We ran DFT (r2SCAN) on rhombohedral CsGdS2 (R-3m) (remark: doubtful: it includes the strain energy of another functional's geometry) and found that its energy of formation is -2.10 eV per atom. We ran vdW-DF-cx on CuF2 (P42/mnm) (remark: doubtful: it includes the strain energy of another functional's geometry) and found that its energy of formation is -1.52 eV per atom. In experiments on CuF2 (P21/c), the formation enthalpy is -539 kJ/mol (298 K). We ran BLYP on tetragonal Ca4LaLuGe2N2 (P4/mmm) (superlattice with 1/1 periodicity) and found that its energy of formation is -0.98 eV per atom. When A15 trichromium silicide is calculated with DFT (PBEsol), the energy of formation is -0.40 eV per atom. Experimentally, it has a formation enthalpy of -138.1 kJ/mol (A15). We ran DFT (LDA) on orthorhombic TaNbB3 (Amm2) (superlattice with 1/1 periodicity) (remark: doubtful: it includes the strain energy of another functional's geometry) and found that its energy of formation is -0.82 eV per atom. When tetragonal Co2Ir2Rh (P4/m) (superlattice with 1/1 periodicity) is calculated with DFT (r2SCAN), the energy of formation is 0.05 eV per atom. We ran PET-OMat-S (machine-learned potential) on trigonal CsRbZn2SbP (P-3m1) (superlattice with 2/2 periodicity) and found that its energy of formation is -0.34 eV per atom. We ran SevenNet-0 (machine-learned potential) on cubic SbRh3 (Pm-3m) and found that its energy of formation is -0.27 eV per atom.